First-principles data

GaAs in F-43m, no. 216, Se substituting for As at the Ga core of a 90° Shockley partial, Burgers vector 1/6⟨112⟩, line along ⟨110⟩, glide plane (111), core structure: glide set, with the double-period reconstruction, one defect per 16.0 Å of line
functional: r²SCAN
distance from Se to its nearest atom (at the core, charge +1): 2.51 Å
Löwdin charge of Se (at the core, charge +1): -0.02 e
distance of its best site from the core's centre (charge +1): 0.8 Å
excess Voronoi volume of its best site in the clean core (charge +1): 2.0 %